{"formula": "K2ZnTiO4", "sg": "Pca21", "case": "(012) surface", "xc": "r²SCAN", "surface energy per unit area [J m-2]": 0.6}
{"formula": "Pt5SnP", "sg": "P4/mmm, no. 123", "case": "(111) face", "xc": "r²SCAN", "remark": "perhaps lowered by a distortion", "surface energy per unit area [J m-2]": 1.2}
{"formula": "ordered Hg0.75Zn0.25Se", "sg": "I-42m, no. 121", "case": "(101) face", "xc": "r²SCAN", "surface energy per unit area [J m-2]": 0.3}
{"formula": "GaHf6N3", "sg": "P21/m, no. 11", "case": "(20-1) face", "xc": "r²SCAN", "surface energy per unit area [J m-2]": 1.6}
{"formula": "C12A7 electride (C12A7:e-)", "case": "(100) face", "xc": "r²SCAN", "surface energy per unit area [J m-2]": 1.1}
{"formula": "Mn15Ni16Zn", "sg": "Fm-3m, no. 225", "case": "(111) face", "xc": "r²SCAN", "surface energy per unit area [J m-2]": 2.2}
{"formula": "CdZn4TeSe4", "sg": "Imm2", "case": "(152) surface", "xc": "r²SCAN", "surface energy per unit area [J m-2]": 0.3}
{"formula": "hexagonal Sb2Te", "sg": "P-3m1", "case": "(01-11) surface", "xc": "r2SCAN+rVV10", "surface energy per unit area [J m-2]": 0.5}
{"formula": "Y6GaS4", "sg": "Cmcm", "case": "(013) surface", "xc": "r2SCAN+rVV10", "surface energy per unit area [J m-2]": 1.2}
{"formula": "Ga4GeSb2Te", "sg": "I-4, no. 82", "case": "(110) face, another cut of the same face", "xc": "r²SCAN", "surface energy per unit area [J m-2]": 0.8}
{"formula": "LiInS2", "sg": "Pna21", "case": "(110) surface", "xc": "r2SCAN+rVV10", "surface energy per unit area [J m-2]": 0.7}
{"formula": "Ba3SrCa2W2O12", "sg": "P1, no. 1", "case": "(01-1) face", "xc": "r²SCAN", "surface energy per unit area [J m-2]": 1.1}
{"formula": "MgInGaO4", "sg": "Imma", "case": "(110) surface", "xc": "r²SCAN", "surface energy per unit area [J m-2]": 1.4}
{"formula": "Li2CuGa2", "sg": "R-3m, no. 166", "case": "(01-12) face", "xc": "r²SCAN", "surface energy per unit area [J m-2]": 0.8}
{"formula": "PdTe (palladium monotelluride)", "sg": "P42/m, no. 84", "case": "(100) face", "xc": "r2SCAN+rVV10", "surface energy per unit area [J m-2]": 0.7}
{"formula": "Mg2RhCu3", "sg": "R-3m, no. 166", "case": "(11-23) face", "xc": "r²SCAN", "surface energy per unit area [J m-2]": 1.5}